Computed values

With r2SCAN, we obtain for Ta [Im-3m] (under equibiaxial tensile strain in the (111) plane, relaxed along the normal) (remark: past the first instability in r2SCAN) an in-plane normal stress along [1-10] at maximum stress (tension positive) of 35.5 GPa, a normal stress along the in-plane direction transverse to [1-10] at the highest stress (tensile positive, compressive negative) of 35.5 GPa, a minimum Ta–Ta distance at maximum stress among atoms that are neighbors in the unstrained crystal of 2.51 Å and a maximum Ta-Ta distance at maximum stress among pairs that are neighbors at zero strain of 3.79 Å.

With r2SCAN, we obtain for SiC [P63mc] (4H, equibiaxial tensile strain in the (11-20) plane, out-of-plane stress relaxed) an in-plane normal stress along [0001] at maximum stress (tension positive) of 45.6 GPa, a normal stress along the in-plane direction transverse to [0001] at the highest stress (tensile positive, compressive negative) of 46.9 GPa, a min. Si-C distance at max. stress (neighbors defined at zero strain) of 1.94 Å and a length of the longest original Si–C bond at the stress maximum of 2.24 Å.